With PBE0-D3(BJ)//ωB97X-D3(BJ), we obtain for the gas-phase dissociative electron attachment e⁻ + Mo(CNMe) → Mo⁻ + CNMe (CNMe: methyl isocyanide) (remark: not checked against measurements; a ground state's spin is unsure) a thermochemical reaction threshold ΔE(0 K) of 0.45 eV.
Calculations on the gas-phase dissociative electron attachment e⁻ + ZnCl(iPr-amd) → Zn(iPr-amd)⁻ + Cl (iPr-amd: N,N'-diisopropylacetamidinato) with B2GP-PLYP-D3(BJ)//ωB97X-D3(BJ) (remark: not checked against measurements) yield a thermochemical reaction threshold ΔE(0 K) of 3.70 eV.
With CCSD(T)//ωB97X-D3(BJ), we obtain for the gas-phase dissociative ionization e⁻ + Si(NH2)3 → Si(NH2)2⁺ + NH2 + 2 e⁻ (remark: not checked against measurements) a thermochemical reaction threshold ΔE(0 K) of 10.63 eV.
Calculations on the gas-phase dissociative ionization e⁻ + Cu(acac) → Cu + acac⁺ (rearranged) + 2 e⁻ (acac: acetylacetonato) with PBE0-D3(BJ)//ωB97X-D3(BJ) (remark: not checked against measurements) yield a thermochemical reaction threshold ΔE(0 K) of 11.60 eV.
Calculations on the gas-phase dissociative ionization e⁻ + WBr3 → WBr2 + Br⁺ + 2 e⁻ with CCSD(T)//ωB97X-D3(BJ) (remark: not checked against measurements) yield a thermochemical reaction threshold ΔE(0 K) of 15.40 eV.
With ωB97M-V//ωB97X-D3(BJ), we obtain for the gas-phase ion-pair formation e⁻ + MoO2Cl(NEt2) → MoO2(NEt2)⁺ + Cl⁻ + e⁻ (remark: not checked against measurements) a thermochemical reaction threshold ΔE(0 K) of 8.62 eV.
Calculations on the TiCl₃(AsH₃) + Cl⁻ channel of DEA to gaseous TiCl₄(AsH₃) with B2GP-PLYP-D3(BJ)//ωB97X-D3(BJ) (remark: not checked against measurements) yield a thermochemical reaction threshold ΔE(0 K) of 0.01 eV.
With B2GP-PLYP-D3(BJ)//ωB97X-D3(BJ), we obtain for the gas-phase dissociative electron attachment e⁻ + CH3OO → OCH3⁻ + O (parent molecule: methylperoxyl radical) (remark: not checked against measurements) a thermochemical reaction threshold ΔE(0 K) of 0.95 eV.
With ωB97M-V//ωB97X-D3(BJ), we obtain for the AsH(NCO)⁻ + H dissociation channel of electron attachment to an isolated AsH₂(NCO) molecule (remark: not checked against measurements) a thermochemical reaction threshold ΔE(0 K) of 1.25 eV.
With r2SCAN-D4//ωB97X-D3(BJ), we obtain for the gas-phase dissociative ionization e⁻ + Zr(NH2)(NMe2)2 → Zr(NH2)(NMe2) + NMe2⁺ + 2 e⁻ (remark: not checked against measurements; a ground state's spin is unsure; the ion is taken intact, though it has a lower isomer) a thermochemical reaction threshold ΔE(0 K) of 12.45 eV.
With B2GP-PLYP-D3(BJ)//ωB97X-D3(BJ), we obtain for the gas-phase dissociative electron attachment e⁻ + Rh(MeCp) → Rh⁻ + MeCp (remark: not checked against measurements; an atom's spin-orbit lowering may be too small) a thermochemical reaction threshold ΔE(0 K) of 2.18 eV.
Calculations on ion-pair production in the gas phase (e + AlOCl → AlCl⁺ + O⁻ + e) with CCSD(T)//ωB97X-D3(BJ) (remark: not checked against measurements) yield a thermochemical reaction threshold ΔE(0 K) of 12.19 eV.
Calculations on the gas-phase dissociative ionization e⁻ + HfMeCl → HfCl + CH3⁺ + 2 e⁻ with CCSD(T)//ωB97X-D3(BJ) (remark: not checked against measurements; spin-contaminated) yield a thermochemical reaction threshold ΔE(0 K) of 12.80 eV.
With r2SCAN-D4//ωB97X-D3(BJ), we obtain for electron-impact cracking of ZrHCl₃ gas to ZrCl₃⁺ + H + 2e⁻ (remark: not checked against measurements) a thermochemical reaction threshold ΔE(0 K) of 10.62 eV.
Calculations on the gas-phase dissociative electron attachment e⁻ + NiOBr → NiO + Br⁻ with CCSD(T)//ωB97X-D3(BJ) (remark: not checked against measurements) yield a thermochemical reaction threshold ΔE(0 K) of -0.50 eV.
Calculations on the gas-phase dissociative ionization e⁻ + Al(CH2SiMe3)Cl2 → Al(CH2SiMe3)Cl + Cl⁺ + 2 e⁻ with PBE0-D3(BJ)//ωB97X-D3(BJ) (remark: not checked against measurements) yield a thermochemical reaction threshold ΔE(0 K) of 17.95 eV.
With B2GP-PLYP-D3(BJ)//ωB97X-D3(BJ), we obtain for the gas-phase dissociative electron attachment e⁻ + GeMeBr → GeBr + CH3⁻ (remark: not checked against measurements) a thermochemical reaction threshold ΔE(0 K) of 2.68 eV.
Calculations on the gas-phase dissociative electron attachment e⁻ + BCl3(SMe2) → BCl3⁻ + Me2S with r2SCAN-D4//ωB97X-D3(BJ) (remark: not checked against measurements) yield a thermochemical reaction threshold ΔE(0 K) of 0.02 eV.
Calculations on ion-pair production in the gas phase (e + ZrH₂Cl₂ → ZrH₂Cl⁺ + Cl⁻ + e) with CCSD(T)//ωB97X-D3(BJ) (remark: not checked against measurements) yield a thermochemical reaction threshold ΔE(0 K) of 9.19 eV.
With r2SCAN-D4//ωB97X-D3(BJ), we obtain for the gas-phase dissociative ionization e⁻ + RhCp(C2Me2) → Rh(C2Me2)⁺ + Cp + 2 e⁻ (C2Me2: 2-butyne) (remark: not checked against measurements; a ground state's spin is unsure) a thermochemical reaction threshold ΔE(0 K) of 11.00 eV.
With r2SCAN-D4//ωB97X-D3(BJ), we obtain for the gas-phase dissociative electron attachment e⁻ + GeH2Et2 → GeH2Et + C2H5⁻ (remark: not checked against measurements) a thermochemical reaction threshold ΔE(0 K) of 3.34 eV.
With PBE0-D3(BJ)//ωB97X-D3(BJ), we obtain for the gas-phase dissociative ionization e⁻ + TiCl2(NEtMe) → TiCl(NEtMe) + Cl⁺ + 2 e⁻ (remark: not checked against measurements) a thermochemical reaction threshold ΔE(0 K) of 17.79 eV.
With CCSD(T)//ωB97X-D3(BJ), we obtain for the gas-phase dissociative electron attachment e⁻ + GaCl3(AsH3) → GaCl2(AsH3) + Cl⁻ (remark: not checked against measurements) a thermochemical reaction threshold ΔE(0 K) of 0.83 eV.
Calculations on the gas-phase electron-impact dissociative ionization ZrCl₂(OH)₂ + e⁻ → Cl⁺ + ZrCl(OH)₂ + 2e⁻ with r2SCAN-D4//ωB97X-D3(BJ) (remark: not checked against measurements) yield a thermochemical reaction threshold ΔE(0 K) of 18.10 eV.
With CCSD(T)//ωB97X-D3(BJ), we obtain for the gas-phase ion-pair formation e⁻ + InMe(SiH3) → In(SiH3)⁺ + CH3⁻ + e⁻ (remark: not checked against measurements) a thermochemical reaction threshold ΔE(0 K) of 8.33 eV.
Calculations on the gas-phase electron-impact dissociative ionization ZrF₂Cl₂ + e⁻ → Cl⁺ + ZrF₂Cl + 2e⁻ with CCSD(T)//ωB97X-D3(BJ) (remark: not checked against measurements) yield a thermochemical reaction threshold ΔE(0 K) of 17.90 eV.
With CCSD(T)//ωB97X-D3(BJ), we obtain for the gas-phase dissociative electron attachment e⁻ + ZrCl2(NH2)2 → ZrCl2(NH2)⁻ + NH2 (remark: not checked against measurements) a thermochemical reaction threshold ΔE(0 K) of 3.23 eV.
Calculations on the gas-phase dissociative ionization e⁻ + GeH2(vinyl) → GeH(vinyl)⁺ (rearranged) + H + 2 e⁻ with r2SCAN-D4//ωB97X-D3(BJ) (remark: not checked against measurements) yield a thermochemical reaction threshold ΔE(0 K) of 9.70 eV.
With CCSD(T)//ωB97X-D3(BJ), we obtain for the gas-phase ion-pair formation e⁻ + acac → CH3C(O)CHCO⁻ + CH3⁺ + e⁻ (parent molecule: the neutral radical of the acetylacetonato ligand) (remark: not checked against measurements) a thermochemical reaction threshold ΔE(0 K) of 10.32 eV.
With r2SCAN-D4//ωB97X-D3(BJ), we obtain for the gas-phase dissociative electron attachment e⁻ + Mo(NtBu)2 → Mo(NtBu)⁻ + NtBu (remark: not checked against measurements; a ground state's spin is unsure) a thermochemical reaction threshold ΔE(0 K) of 4.03 eV.
Calculations on the gas-phase dissociative ionization e⁻ + Ru(dmbd)(CO)2 → Ru(CO)2⁺ + dmbd + 2 e⁻ (dmbd: 2,3-dimethylbutadiene) with B2GP-PLYP-D3(BJ)//ωB97X-D3(BJ) (remark: not checked against measurements) yield a thermochemical reaction threshold ΔE(0 K) of 10.75 eV.
Calculations on the gas-phase dissociative ionization e⁻ + Ru(acac)(cod) → Ru(acac) + cod⁺ + 2 e⁻ (acac: acetylacetonato, cod: 1,5-cyclooctadiene) with B2GP-PLYP-D3(BJ)//ωB97X-D3(BJ) (remark: not checked against measurements; a ground state's spin is unsure) yield a thermochemical reaction threshold ΔE(0 K) of 12.75 eV.